DFT results

a-InZnO (In:Zn = 2:1), O atom (bonded to 1 In and 3 Zn; 3.18 Å from the defect) at interstitial H (charge -1; as a hydroxyl; nearest metals Zn at 2.4 Å, In at 2.8 Å, In at 2.9 Å, In at 3.0 Å and In at 3.1 Å) by LAK on r2SCAN geometries (remark: such values missed their lab check; a learned potential made the glass; metals trap two of the electrons, and in HSE06 such forms are almost never as stable as charge +1) → ¹⁷O quadrupolar coupling constant C_Q 1.81 MHz
a-InGaO (In:Ga = 1:2), O atom (bonded to 3 Ga; 2.86 Å from the defect) at an O vacancy holding two H (charge 0; as two H on metals; the missing O was bonded to 3 Ga; nearest metals Ga at 1.9 Å, Ga at 2.3 Å, Ga at 2.7 Å, Ga at 3.0 Å and Ga at 3.3 Å) by DFT-r2SCAN (remark: such values missed their lab check; a learned potential made the glass; includes a lasting rearrangement of the glass) → ¹⁷O quadrupolar coupling constant C_Q 5.05 MHz, quadrupolar asymmetry parameter η_Q 0.43